1. bare Pnma-NiSi(010) (shortest cell edge along b), surface Si atom (bonded to 4 Ni and Si, and to Cl of the adsorbate; 0.1 Å above the adsorbate-free surface's top heavy atom; one of 2 alike) beside reacted SOCl2 (split into OS (on Ni and Si) and 2 × Cl (on Si)), θ = 0.89 nm⁻²: r2SCAN+rVV10 (remark: the thin slab distorts; the surface is metastable, as it has a lower form; other products may be lower) distance from Si to its nearest bonded Ni neighbour 2.26 Å, distance from Si to its farthest bonded Ni neighbor 2.42 Å, interatomic distance between bonded Si atoms 2.46 Å, surface–adsorbate Si–Cl bond length 2.09 Å